With HSE06@PBE, we obtain for the (010) surface of NaLiAl2O4 (C2/m) (7.1 Å film) an E_vac − E_CBM of 1.83 eV.

In the lab, MgO (Fm-3m) shows an electron affinity of 0.85 eV. With r2SCAN+D4, we obtain for the (11-20) surface of wurtzite MgO (P63mc) (6.6 Å film) an E_vac − E_CBM of 2.15 eV.

Calculations on an isolated sheet of ZrSSe (P-3m1, No. 164) (4-layer) with PBE+D3(BJ) yield an E_vac − E_CBM of 5.27 eV.

With HSE06@PBE, we obtain for the (010) facet of In2GaAlP4 (Cm, No. 8) (8.0 Å thick) an E_vac − E_CBM of 3.52 eV.

With r2SCAN+D3(BJ)-ATM, we obtain for the (11-20) surface of CsKPtCl3Br3 (R3m) (7.5 Å film) an E_vac − E_CBM of 4.77 eV.

Calculations on an isolated sheet of SnGeSeTe (P2_1/m, No. 11) (2-layer) with rev-vdW-DF2 yield an E_vac − E_CBM of 4.14 eV.

Calculations on the (010) facet of BiSbSTe2 (Pm, No. 6) (14.7 Å thick) with PBE0@PBE yield an E_vac − E_CBM of 3.94 eV.

With rev-vdW-DF2, we obtain for an isolated sheet of ReAg2Cl6 (R-3, No. 148) (2-layer) an E_vac − E_CBM of 5.68 eV.

With r2SCAN meta-GGA, we obtain for the (100) facet of ordered AlSe0.5S0.5 (Pmn2_1, No. 31) (5.6 Å thick) an E_vac − E_CBM of 4.33 eV.

Calculations on an isolated sheet of GeBi2Te4 (R-3m, No. 166) (1 monolayer) with r2SCAN+rVV10 yield an E_vac − E_CBM of 4.17 eV.

With PBEsol+D3(BJ), we obtain for the (010) surface of monoclinic KO3Cl (P21/m) (8.4 Å film) an E_vac − E_CBM of 2.09 eV.

Calculations on the (010) facet of CdBiS2Br (C2/m, No. 12) (6.0 Å thick) with DFT-LDA yield an E_vac − E_CBM of 4.94 eV.

Calculations on the (001) surface of CdSbS2Cl (Pnma) (19.2 Å film) with PBE+D3 yield an E_vac − E_CBM of 4.50 eV.

Calculations on an isolated sheet of InGaSeTe (Cm, No. 8) (2-layer) with rev-vdW-DF2 (remark: doubtful) yield an E_vac − E_CBM of 4.67 eV.

With DFT (PBE), we obtain for the (001) facet of trirutile lithium hexafluorotitanate (18.1 Å thick) an E_vac − E_CBM of 3.84 eV.

With DFT (PBE), we obtain for the (010) surface of Zn2SSe (Cm) (9.7 Å film) an E_vac − E_CBM of 3.24 eV.

With DFT-LDA, we obtain for an isolated sheet of ordered In0.5Ga0.5Se (Cm, No. 8) (2-layer) an E_vac − E_CBM of 4.54 eV.

With DFT (PBEsol), we obtain for the (11-20) facet of magnesium germanium nitride (MgGeN2) (P3m1, No. 156) (9.6 Å thick) an E_vac − E_CBM of 4.01 eV.

With DFT (PBEsol), we obtain for the (010) facet of ordered Hf0.5Ti0.5Se2 (Pc, No. 7) (19.4 Å thick) an E_vac − E_CBM of 5.44 eV.

Calculations on an isolated sheet of W2Mo2SeS3Te4 with r2SCAN meta-GGA (remark: doubtful) yield an E_vac − E_CBM of 4.61 eV.

Calculations on the (11-20) surface of CdHgSTe (R3m) (4.4 Å film) with r2SCAN meta-GGA yield an E_vac − E_CBM of 3.82 eV.

Calculations on the (010) facet of KYC4 (C2/m, No. 12) (9.7 Å thick) with DFT-LDA yield an E_vac − E_CBM of 3.43 eV.

Calculations on the (11-20) facet of LiNbS3 (R3c, No. 161) (6.3 Å thick) with DFT-LDA yield an E_vac − E_CBM of 5.16 eV.

With HSEsol, we obtain for a sheet of WSSe (P-3m1) (3 layers) (remark: doubtful) an E_vac − E_CBM of 4.26 eV.

Calculations on the (11-20) facet of ordered AlAs0.5Sb0.5 (P3m1, No. 156) (10.4 Å thick) with DFT (PBEsol) yield an E_vac − E_CBM of 4.03 eV.

Calculations on the (100) surface of Ge4Si (C2/m) (5.7 Å film, hydrogen-capped) with HSEsol (remark: doubtful: the cell's symmetry or starting geometry may have kept it from a lower structure) yield an E_vac − E_CBM of 3.08 eV.

With DFT (PBEsol), we obtain for the (010) facet of MgCd2Te3 (Imm2, No. 44) (6.9 Å thick) an E_vac − E_CBM of 3.76 eV.

Calculations on the (11-20) facet of Al2CS (R3m, No. 160) (3.5 Å thick) with PBE0@PBE yield an E_vac − E_CBM of 2.43 eV.

With DFT (PBE), we obtain for the (010) facet of alane (AlH3) (Pnnm, No. 58) (7.3 Å thick) (remark: doubtful: the cells may differ in a second way, such as a distortion that only some of them made, so their differences needn't come from the stated change) an E_vac − E_CBM of 4.32 eV.

Calculations on the (11-20) surface of Zn2SeTe (P3m1) (8.4 Å film) with DFT-LDA yield an E_vac − E_CBM of 3.89 eV.

Calculations on an isolated sheet of SnGe3S4Se4 with DFT (PBE) (remark: doubtful) yield an E_vac − E_CBM of 5.46 eV.

Calculations on the (110) facet of δ-H4NBr (14.0 Å thick) with PBE+D3 yield an E_vac − E_CBM of 1.48 eV.